Computed values

[HISS] Mn2CoZn intermetallic in #99, (110) surface, film thickness 4.0 Å: calculated energy gap = 0.0 eV
[HSE06] Cu3AgCd2Ge2S4Se4 in #5: calculated energy gap = 1.2 eV
[HSE06] Yb4Ni8Sn3Pb intermetallic in #123: calculated energy gap = 0.0 eV
[HISS] SrPtO3 in R-3, (11-20) surface, 11.1 Å film: calculated energy gap = 3.0 eV
[HSE06] ordered Mg0.25Zn0.75O, (100) thin film, ≈11 Å thick, Zn → Cu substitution at the outermost Zn sites (remark: doubtful): calculated energy gap = 0.5 eV
[r2SCAN-L] ZrIr2Zn in Fm-3m, (110) surface, 6.6 Å film: calculated energy gap = 0.0 eV
[HISS] Ir2AuZn3 intermetallic in #123: calculated energy gap = 0.0 eV
[PBEsol+D3(BJ)] Au3SnBi3 in R-3: calculated energy gap = 0.0 eV
[HSE06] In3SbTe2 in P-3m1, (10-10) surface, 11.2 Å film: calculated energy gap = 0.0 eV
[HSE06] MgV2Rh3 intermetallic in #123, (110) surface, film thickness 8.0 Å: calculated energy gap = 0.0 eV
[PBEsol] sodium oxide NaO in #187: calculated energy gap = 1.5 eV
[HSE06] MoRh2 in Pnma, (001) surface, 8.2 Å film: calculated energy gap = 0.0 eV; vs measured: bulk MoRh2 (ε, hexagonal, P63/mmc): band gap = 0 eV (a metal, no gap)
[LDA] La2NSeF in #12, (110) surface, film thickness 3.8 Å (remark: doubtful: the cells may differ in a second way, such as a distortion that only some of them made, so their differences needn't come from the stated change): calculated energy gap = 1.6 eV
[DD-PBE0] GaSiGe2C3N in #6: calculated energy gap = 3.2 eV
[HSE06] silver tin chloride AgSnCl3 in #148, (0001) surface, film thickness 12.0 Å: calculated energy gap = 4.0 eV
[PBEsol] NiCu3 intermetallic in #139: calculated energy gap = 0.0 eV; vs measured: Cu0.75Ni0.25 (alloy, Fm-3m): band gap = 0 eV (metallic, no gap)